Crystal  Symmetry  System  Functional  Result
Se1 Sn1  -  two-dimensional crystal  PBEsol  lowest zone-center optical phonon frequency (negative if imaginary) 36.99 cm-1
K1 Nb1 O6 Sr1 Zr1  F-43m, cubic  -  optB88-vdW  lowest zone-center optical phonon frequency (negative if imaginary) -99.87 cm-1
HfGeO4  Cmmm  -  PBEsol  lowest zone-center optical phonon frequency (negative if imaginary) 132.1 cm-1; average electronic part of the relative permittivity 4.688; zero-frequency electronic refractive index (directional average) 2.165
Co1 Fe2 Ni3 Pd2  Pmm2, orthorhombic  -  PET-OMat-S (machine-learned potential)  lowest zone-center optical phonon frequency (negative if imaginary) 119.3 cm-1
rocksalt AgCl  Fm-3m, cubic  +1.6% biaxial strain parallel to (111)  GFN1-xTB (tight binding)  lowest zone-center optical phonon frequency (negative if imaginary) 114.7 cm-1
Si2 V1 Zr1  Cmmm, orthorhombic  -  PBE  lowest zone-center optical phonon frequency (negative if imaginary) 53.37 cm-1
KAsO2  R-3m  -  MACE-MPA-0 (machine-learned potential)  lowest zone-center optical phonon frequency (negative if imaginary) -191.0 cm-1
rutile GeO2  -  external pressure of 3 GPa  rigid-ion Morse (force field)  lowest zone-center optical phonon frequency (negative if imaginary) 221.3 cm-1